hP12-tungsten diboride, Ta_W center, dopant: Ta, 25% by PW91 (remark: doubtful: the average over energy may be far from the value at the Fermi level itself, and can even change the other way) → density of states within about 0.4 eV of the Fermi level 0.267 states/eV per atom
RuNiAl6 intermetallic (P-6m2), Ag_Ru center, site fraction 1/4 by DFT-PBE → density of states within about 0.4 eV of the Fermi level 0.323 states/eV per atom
TaW2MoSe8 (tantalum tungsten molybdenum selenide) (Pmm2), W_i^0 center, 24-site supercell by rev-vdW-DF2 (remark: doubtful: the cells may differ in a second way, such as a distortion that only some of them made, so their differences needn't come from the stated change) → density of states within about 0.4 eV of the Fermi level 0.264 states/eV per atom
TiTaO4 (titanium tantalum oxide) (Cmmm), -1% (100) epitaxial strain, {110} in tetragonal indexing by WC (remark: doubtful) → density of states within about 0.4 eV of the Fermi level 0.456 states/eV per atom, spin polarisation near the Fermi level 30.42 %, largest spin moment on one atom 0.353 μB
CuZnAl4 intermetallic (I422) by DFT-PBEsol → density of states within about 0.4 eV of the Fermi level 0.275 states/eV per atom
Ta3B4 (Immm), neutral Ta vacancy (7-fold site), 35-atom cell by MS2 → density of states within about 0.4 eV of the Fermi level 0.204 states/eV per atom
Zr2InC MAX phase, Ge_In center, site fraction 1/8 by DFT-r2SCAN → density of states within about 0.4 eV of the Fermi level 0.287 states/eV per atom
W2As3 (C2/m), neutral W vacancy (6-fold site), 30-atom cell by DFT-r2SCAN → density of states within about 0.4 eV of the Fermi level 0.370 states/eV per atom